Simulation summary

We ran r2SCAN+rVV10 on Fe3CoNi2Zn2N2 in Fmmm (remark: doubtful: the cell and its end members may not have kept one structure) and found that its alloy formation enthalpy from the P4/mmm parent compounds Fe2NiZnN and Co2NiZnN is -3.838 meV per atom.